With LAK ΔSCF on r2SCAN geometries, we obtain for a Ti atom (bonded to 4 N at 1.98 to 2.17 Å and 2 O at 2.15 to 2.22 Å; 3.2 Å from the defect's centre; in the electrode's outer plane) at Al on N's site (2.1 Å into the amorphous Al2O3 from the electrode's outer plane) in a stack of amorphous Al<sub>2</sub>O<sub>3</sub> layer between (001)-oriented TiN electrodes with an additional 5.2 oxygen atoms per square nanometre (remark: atoms' shifts narrowly missed their lab check; one small model of the interface; the stack has a lower, rebuilt form; includes a wider rearrangement of the stack; atoms move off their sites) a core-level Ti 2p3/2 binding energy (from the Fermi level, calibrated to one measured line) of 455.33 eV and a core-level Ti 2p binding-energy shift (relative to the mean line inside the electrode without the defect) of 0.42 eV.

Calculations on the (Mg<sub>B</sub> + C<sub>B</sub>) complex in zinc blende BN (charge -1, spin 1/2, about C1 symmetry, nucleus: B with 4 N at 1.54 to 1.57 Å, 2.31 Å from the atom with the most spin) with r2SCAN on HSE06 geometries (remark: this charge is never the stable one; in a test radical the isotropic part was over 25% off the all-electron value) yield an isotropic ¹¹B hyperfine coupling a of 16.0 MHz and an axial ¹¹B hyperfine coupling b (A∥ = a + 2b) of 1.28 MHz.

Calculations on a single Mo adatom at a close-packed step of Ag(100) with transition-state theory on r2SCAN+rVV10 (remark: this method missed its lab check on barriers; the adatom is metastable, as it's lower once it enters or rearranges the surface; the prefactor is assumed, and may be tenfold off) yield a rate per path of descending the step by exchange (25 °C) of 99000 s⁻¹, a rate per path of descending the step by exchange (100 °C) of 3.1e+06 s⁻¹, a rate per path of descending the step by exchange (250 °C) of 1.5e+08 s⁻¹ and a rate per path of descending the step by exchange (400 °C) of 1.3e+09 s⁻¹.

Calculations on an ordered monolayer of the sulfonic acid C4H10O3S (R-SO3H → RSO3* + H*, R = butyl, H* on a surface anion) on bare SnO<sub>2</sub>(110) in the rutile structure with rev-vdW-DF2 (remark: this kind of calculation missed its lab check; sensitive to the slab's thickness; at one density or more, not every molecule is bonded to the surface) yield a packing density with the lowest energy per molecule (out of 2.33, 3.11 and 4.66) of 2.33 molecules/nm².

With HSE06 ΔSCF on r2SCAN+rVV10 geometries, we obtain for an F atom (in F5W; bonded to W, and to Ga of the surface; F-W 2.28 Å, F-surface Ga 1.84 Å) of reacted WF6 (split into F5W (on Ga and O) and F (on Ga)) on clean β-Ga<sub>2</sub>O<sub>3</sub>(010) surface (adsorbed at a surface density of 0.73 × 10¹⁴ per cm²) (remark: not checked against measurements; the surface is metastable, as it has a lower form; other products may be lower) a core-level F 1s binding-energy shift (relative to F bonded to W in gaseous WF6) of -2.60 eV.

Calculations on the addition reaction MoOCl<sub>4</sub> + HBr → Mo(OH)BrCl<sub>4</sub> in the gas phase with transition-state theory with Eckart tunneling on CCSD(T)//ωB97X-D3(BJ) (remark: not checked against measurements; may be far slower at low pressure; its basis overbinds saddles with such heavy atoms, so the barrier is probably too low) yield a log10 of the rate constant in cm³ molecule⁻¹ s⁻¹ (100 °C, high-pressure limit) of -28.6, a log10 of the rate constant in cm³ molecule⁻¹ s⁻¹ (200 °C, high-pressure limit) of -25.4, a log10 of the rate constant in cm³ molecule⁻¹ s⁻¹ (300 °C, high-pressure limit) of -23.3 and a log10 of the rate constant in cm³ molecule⁻¹ s⁻¹ (400 °C, high-pressure limit) of -21.8.

With harmonic transition-state theory on rev-vdW-DF2, we obtain for the reaction Ru(PhEt)(chd)* → Ru(chd)* + PhEt* on Ru(10-15) precovered with 5.9 O per nm² (1.69 nm² cell, PhEt: ethylbenzene, chd: 1,3-cyclohexadiene) (remark: this method missed its lab check on clean surfaces' barriers; a bond is so stretched that an adsorbate may be little more than its pieces; the layer rearranges into a higher form than its reference, and a lower one may exist; the search may have missed a lower arrangement of the layer; may be too fast, as any rise to the separated fragments isn't counted) a log10 of the forward rate constant in s⁻¹ (200 °C) of 13.0, a log10 of the forward rate constant in s⁻¹ (300 °C) of 13.1 and a log10 of the forward rate constant in s⁻¹ (400 °C) of 13.1.

Calculations on wurtzite AlN with Zn on 16.7% of the cation sites and Hf on 16.7% of the cation sites ((0001) film at -2% biaxial strain, one quasi-random Al32Zn8Hf8N48 cell, uniform polarization reversal through the layered hexagonal structure) with HSE06 on r2SCAN+rVV10 geometries yield a calculated band gap (at the transition state) of 2.47 eV.

Calculations on the reaction Hf(NH3)F4* → Hf(NH2)(HF)F3* on Hf/N-terminated HfN(100) with rev-vdW-DF2 (remark: this method puts whole depositions too far uphill) yield a reaction energy (each species adsorbed separately) of 1.35 eV.

With HSE06 on r2SCAN geometries, we obtain for an O atom (bonded to 1 In, 2 Ga and 1 Zn; 3.78 Å from the defect) at interstitial H (charge +1; as a hydroxyl; nearest metals Ga at 2.3 Å, Ga at 2.4 Å, Zn at 2.5 Å, Zn at 2.6 Å and Ga at 3.1 Å) in a-In–Ga–Zn–O with cation ratio In:Ga:Zn = 1:4:1 (remark: such values missed their lab check; a learned potential made the glass) a quadrupole coupling C_Q of ¹⁷O of -4.59 MHz.

With r2SCAN+rVV10, we obtain for the reaction O-H* + ZnMe2 → O-ZnMe* + CH4 (first ligand exchange) on hydroxylated α-Al<sub>2</sub>O<sub>3</sub>(0001) surface with 15.3 nm⁻² of bridging OH (1.37 nm² surface cell) a length of the new Zn-O bond in the product of 1.86 Å.

With r2SCAN with a full core hole, we obtain for an O atom (neighbours Zn at 2.02 Å (which has 4 O), Zn at 2.04 Å (5 O), Zn at 2.05 Å (4 O), In at 2.20 Å (6 O), Zn at 2.28 Å (5 O)) in amorphous In-Zn mixed oxide with a molar In-to-Zn ratio of 1:5 (pristine structure from quench run 5, 1 eV line broadening, absolute energy scale set by the measured peak of ZnO) (remark: such values missed their lab check; a learned potential made the glass) an onset of the O K-edge absorption (where the cross-section reaches 0.25 Mb) of 532.25 eV, a centroid of the O K-edge absorption (over 528 to 548 eV) of 538.47 eV, a peak energy of the O K-edge absorption (1st of 2 peaks) of 533.7 eV and a peak energy of the O K-edge absorption (2nd of 2 peaks) of 537.9 eV.